Computed values

We ran HSE06 on triclinic ordered Hf0.7Ti0.3O2 in P-1, triclinic and found that its volume is 11.1 Å³/atom.